{"formula": "Ba2Pd12Si7", "sg": "P-6", "xc": "DFT (r2SCAN)", "reflectivity at 450 nm [%]": 47, "reflectivity at 550 nm [%]": 52, "reflectivity at 633 nm [%]": 60, "reflectivity at 650 nm [%]": 61}